r²SCAN predicts that Pd4AuAl (C2/m) has an unscreened Drude plasma energy of 5.27 eV, a minimum unscreened plasma energy over polarizations of 4.86 eV, a Q_LSP (−ε′/ε″) at 633 nm of 0.52, an opaque-surface solar absorptance α_sol of 34 %, a visible light transmission (VLT) through a 10 nm film of 29 % and a width of the hyperbolic region of 0.00 eV.
r²SCAN predicts that MgRu2Si (Cmcm) has an unscreened Drude plasma energy of 4.65 eV, a minimum unscreened plasma energy over polarizations of 2.65 eV, a lowest plasmon excitation energy of 22.14 eV, a Q_LSP (−ε′/ε″) at 633 nm of 0.09, an opaque-surface solar absorptance α_sol of 40 % and a visible light transmission (VLT) through a 10 nm film of 23 %.